Calculated properties

[DFT (r2SCAN)] MoSi₂ in I4/mmm, no. 139, interstitial hydrogen (Hᵢ) diffusion, highest-energy transition state of (001) in-plane migration, H with 2 Si and 1 Mo neighbors: energy ħω of the lower of the two H modes transverse to the diffusion path (frozen lattice) = 199 meV, energy ħω of the higher of the two H modes transverse to the diffusion path (frozen lattice) = 225 meV